Calculated properties

At the r2SCAN level, a neutral Cu vacancy (site 3 of 4) in Au5Cu7 (C2/m) (36-atom cell) shows an electronic density of states near the Fermi level (within about 0.4 eV) of 0.287 states/eV per atom.
At the r2SCAN+rVV10 level, Ge2MnTe4 (R-3m) shows a unit-cell edge length a of 3.994 Å and a unit cell dimension c of 41.33 Å.
At the HSEsol level, the tetragonal Hf₂CrN₃ (001) surface (I4/mmm) (19.7 Å film) shows a net magnetic moment μ of 0.52 μ_B/atom.
According to r2SCAN, the tetragonal Rh₂PdSn (100) surface (I4/mmm) (8.1 Å film) has a ⟨dNN⟩ of 2.690 Å, a slab thickness d between the centres of the outermost atoms of 6.336 Å and a shortest interatomic distance d_min of 2.642 Å.
At the HSE12s level, a neutral Ca-on-Bi antisite in Ca5Bi3 (P63/mcm) (32-atom cell) shows an electronic density of states near the Fermi level (within about 0.4 eV) of 0.290 states/eV per atom.
At the optB88-vdW level, Ga substituting for Ge in BaAl2Ge2 (I4/mmm) (1 in 10) shows an electronic density of states near the Fermi level (within about 0.4 eV) of 0.292 states/eV per atom.
According to HSE12s, the (0001) surface of Li2NiO2 (P-3m1) (14.8 Å film) has a valence band maximum below the vacuum level of 4.35 eV.
At the PBEsol level, V substituting for Hf in HfFe4Al (F-43m) (1 in 4) (remark: doubtful) shows a ΔE_sub of 1.05 eV.
According to WC, a neutral Mg vacancy (next to 3 S and 1 Se) in Mg2Zn3S4Se (Cm) (30-atom cell) (remark: doubtful: the moment doesn't fit the electron count, so bands are partly filled on this k-mesh) has a M_tot per cell of 1.533 μ_B and a maximum site-projected spin moment of 0.473 μ_B.
At the r2SCAN level, the point defect Ga_Ge in cubic IrCoGe₂ (Fm3̄m) (1 in 16) shows a unit-cell edge length a of 6.022 Å, a doped-site bond distance d_avg, averaged over the 8 nearest neighbours of 2.615 Å and an atomic volume change ΔΩ/Ω0 of -0.418 %.
According to rev-vdW-DF2, a neutral Se vacancy (site 1 of 3) in Pt4S2Se3Te3 (Pm) (24-atom cell) has an electronic density of states near the Fermi level (within about 0.4 eV) of 0.320 states/eV per atom.
At the PBEsol level, triclinic Ca₄Mg₆Zn₃In (P1) shows an E_form of -0.19 eV per atom.
According to r2SCAN, a neutral Sc vacancy in Sc6O (P-31m) (28-atom cell, Sc-rich) has a formation energy of 2.21 eV.
At the evGW0@r2SCAN level, monoclinic SiGeS₂ (C2) shows a calculated energy gap of 1.21 eV.
At the HSE06 level, a slab model of the (112̄0) surface of CdInPSe (about 8 Å thick (on the ordered crystal's own axes), with As for the outermost P) shows a calculated energy gap of 2.07 eV.
According to r2SCAN+rVV10, a neutral Se-on-S antisite in TaPtSSe3 (P3m1) (24-atom cell, from the pure elements) has a formation energy of 0.43 eV.